DFT results

Q: What does r²SCAN give for BaMgPF (P4/nmm) (at 600 K)?
A: The median speed of heat-carrying phonons along the highest-κ direction is 1.7 km/s and the τ_median of heat carriers along the axis of largest κ is 3.3 ps.